Simulation summary

An In atom (neighbours O at 2.04, 2.09, 2.11, 2.18 and 2.27 Å; nearest metal Ga at 2.84 Å) in a-InGaZnO4 obtained at a quenching rate of 3 K ps⁻¹ (no defects, quench #1) was studied in LAK ΔSCF on r2SCAN geometries (remark: not checked against measurements; a learned potential made the glass), where its core-level In 3d binding-energy shift (relative to its element's mean in the defect-free film) equals 0.21 eV.